At the r²SCAN level, Sr4LaO(BO3)3 in Cm shows a formation enthalpy of -3.17 eV atom⁻¹.

According to r²SCAN, RhNi2Nb2 in P4/mbm has a formation enthalpy of -0.32 eV atom⁻¹.

According to r²SCAN, LaRu2Sb2 in P4/nmm has a formation enthalpy of -0.61 eV atom⁻¹.

According to r²SCAN+rVV10, elpasolite YbNaCs2Cl6 has a formation enthalpy of -2.43 eV atom⁻¹.

According to r²SCAN+rVV10, PdGeTe3 in C2/m has a formation enthalpy of -0.15 eV atom⁻¹.

According to r²SCAN, Ga10CoY2 in I4/mmm has a formation enthalpy of -0.40 eV atom⁻¹.

In experiments on Mg2SiO4 (forsterite, Pnma), the formation enthalpy is -520.4 kcal/mol (298 K). According to r²SCAN, Mg2SiO4 (magnesium orthosilicate) in Fddd has a formation enthalpy of -2.98 eV atom⁻¹.

At the r²SCAN level, PdNiAs in P4/nmm shows a formation enthalpy of -0.31 eV atom⁻¹.

At the r²SCAN level, Rh2VNb in P4/mmm shows a formation enthalpy of -0.44 eV atom⁻¹.

Experiment gives USrBa2O6 (perovskite type) a formation enthalpy of -3257.3 kJ/mol, or -3.376 eV/atom (298.15 K, solution calorimetry). At the r²SCAN level, USrBa2O6 in Fm-3m shows a formation enthalpy of -3.27 eV atom⁻¹.

According to r²SCAN+rVV10, C15H8F2O in Pmn21 has a formation enthalpy of -0.12 eV atom⁻¹.

At the r²SCAN level, NbNiRh in Amm2 shows a formation enthalpy of -0.35 eV atom⁻¹.

At the r²SCAN level, KGa(SeO4)2 in C2/m shows a formation enthalpy of -1.23 eV atom⁻¹.

At the r²SCAN+rVV10 level, Bi3GaAu in Ima2 shows a formation enthalpy of 0.05 eV atom⁻¹.

According to r²SCAN, ordered Ti3Ga0.25Al0.75 in Pmmm has a formation enthalpy of -0.26 eV atom⁻¹.

According to r²SCAN, NpSc2Li3Se6 in C2/m has a formation enthalpy of -1.79 eV atom⁻¹.

At the r²SCAN level, Sc6Zn5Sn in Cmmm shows a formation enthalpy of -0.45 eV atom⁻¹.

At the r²SCAN level, TiCuKSe2S in P21/m shows a formation enthalpy of -1.21 eV atom⁻¹.

At the r²SCAN+U level, Fe2BiCeO6 in Pc shows a formation enthalpy of -2.17 eV atom⁻¹.

At the r²SCAN level, Y2Ni4GeAs3 in P-4m2 shows a formation enthalpy of -0.83 eV atom⁻¹.

At the r²SCAN level, Ca2Hf3S8 in C2/m shows a formation enthalpy of -1.99 eV atom⁻¹.

At the r²SCAN level, GdWO4Br in P-1 shows a formation enthalpy of -2.71 eV atom⁻¹.

At the r²SCAN level, Ni7V in Fm-3m shows a formation enthalpy of -0.05 eV atom⁻¹.

At the r²SCAN+rVV10 level, AgBa4Te3 in Pmmm shows a formation enthalpy of -1.55 eV atom⁻¹.

At the r²SCAN+rVV10 level, PuCe2Rb3Se6 in C2/m shows a formation enthalpy of -1.95 eV atom⁻¹.

According to r²SCAN, FrK2F3 in P-3m1 has a formation enthalpy of -2.84 eV atom⁻¹.

At the r²SCAN level, CrV in Fd-3m shows a formation enthalpy of 0.08 eV atom⁻¹.

At the r²SCAN level, Mg4Ir2GeSi in P-6m2 shows a formation enthalpy of -0.58 eV atom⁻¹.

At the r²SCAN+U level, PuK2CsBr6 in P21/c shows a formation enthalpy of -2.01 eV atom⁻¹.

At the r²SCAN level, Co3TaTi2 in P4/mmm shows a formation enthalpy of -0.34 eV atom⁻¹.

According to r²SCAN+rVV10, C15H17ClO in P21 has a formation enthalpy of -0.12 eV atom⁻¹.

According to r²SCAN, FeMnSc in Imma has a formation enthalpy of -0.06 eV atom⁻¹.